DFT results

r2SCAN+rVV10 predicts that the short-circuited W(110)/Pca2_1-Hf₀.₅Zr₀.₅O₂(001)/W(110) heterostructure (8 cation planes thick, ordered alloy, bcc W strained to fit the film, abrupt single-domain model, polarization counted from cubic fluorite, with Sr in place of all the outermost cations and 1 O removed for each outermost cation at its top interface, polarized away from the top interface, planes counted from the interface that the polarization points away from) (remark: not checked against measurements) has an out-of-plane polar offset Δz(cation–anion) at cation plane 2 of 0.84 Å, an out-of-plane polar offset Δz(cation–anion) at cation plane 3 of 0.33 Å, an out-of-plane polar offset Δz(cation–anion) at cation plane 4 of 0.33 Å, an out-of-plane polar offset Δz(cation–anion) at cation plane 5 of 0.33 Å, an out-of-plane polar offset Δz(cation–anion) at cation plane 6 of 0.34 Å and an out-of-plane polar offset Δz(cation–anion) at cation plane 7 of 0.34 Å. r2SCAN+rVV10 predicts that a polar orthorhombic Hf₀.₅Zr₀.₅O₂(001) thin film (space group Pca2_1) with silicon-terminated CoSi₂(001) top and bottom electrodes shorted together (8 cation planes thick, ordered alloy, fluorite-type CoSi2 strained to fit the film, abrupt single-domain model, polarization counted from cubic fluorite, with 1/2 O removed and 1/2 F added for each outermost cation at its top interface, polarized toward the top interface, planes counted from the interface that the polarization points away from) (remark: not checked against measurements; the electrode is strained by up to 5.1%) has an out-of-plane polar offset Δz(cation–anion) at cation plane 2 of 0.30 Å, an out-of-plane polar offset Δz(cation–anion) at cation plane 3 of 0.30 Å, an out-of-plane polar offset Δz(cation–anion) at cation plane 4 of 0.30 Å, an out-of-plane polar offset Δz(cation–anion) at cation plane 5 of 0.31 Å, an out-of-plane polar offset Δz(cation–anion) at cation plane 6 of 0.32 Å and an out-of-plane polar offset Δz(cation–anion) at cation plane 7 of 0.31 Å. r2SCAN+rVV10 gives a wurtzite-phase AlN(0001) layer between two tungsten (110) contacts held at the same potential (8 cation planes thick, bcc W strained to fit the film, abrupt single-domain model, polarized from bottom to top, with one N vacancy in the outermost layer at the bottom interface, one per 42 Å², neutral cell, planes counted from the interface that the polarization points away from) (remark: not checked against measurements) an out-of-plane polar offset Δz(cation–anion) at cation plane 2 of 0.59 Å, an out-of-plane polar offset Δz(cation–anion) at cation plane 3 of 0.60 Å, an out-of-plane polar offset Δz(cation–anion) at cation plane 4 of 0.60 Å, an out-of-plane polar offset Δz(cation–anion) at cation plane 5 of 0.60 Å, an out-of-plane polar offset Δz(cation–anion) at cation plane 6 of 0.60 Å and an out-of-plane polar offset Δz(cation–anion) at cation plane 7 of 0.60 Å.